Simulation summary

Formula, Symmetry, Case, Functional, Remark, Result
CaTl₂MoWO₈, R3m, -, GAM, doubtful: it includes the strain energy of another functional's geometry, ΔEf -1.8 eV per atom
CrCo, Pnma, -, MEAM (force field), -, V/N 11 Å³ per atom
MgMnSe₂, P4̄m2, under 3 GPa, DFT-PBEsol, -, "largest on-site spin moment 4.242 μB; magneto-crystalline anisotropy energy per atom (positive values indicate an easy axis) 0.031 meV/atom; volumetric magnetocrystalline anisotropy Kmc (positive for easy axis, negative for easy plane) 0.205 MJ/m³; local orbital moment on the most magnetic species 0.013 μB"
Heusler VCo₂Sn, -, -, rSCAN, -, "near-Fermi-level density of states (DOS, window half-width ≈ 0.2 eV) 0.810 states/eV per atom; avg. Fermi velocity vF 1.802 10⁵ m/s; degree of spin polarisation around EF 99.99 %; largest on-site spin moment 1.145 μB"
MoPt3Te8, C2/m, -, rev-vdW-DF2, -, ΔEf -0.2 eV per atom
Zr5Al2Si3, R-3m, -, DFT-r2SCAN, -, V/N 21 Å³ per atom
HgMgSeTe, R3m, -, vdW-DF-cx, -, V/N 32 Å³ per atom
Fe₃CoMn₂, C2/m, -, PBEsol+DMFT, -, maximum long-time d-shell magnetic moment in the paramagnetic phase 0.921 μB; largest instantaneous d-shell magnetic moment 2.262 μB; quasiparticle mass renormalization 2.003